Simulation summary

compound, space group, method, cell volume per atom [A^3/atom]
LiYAg2P2, P-3m1, DFT (PBEsol), 16.9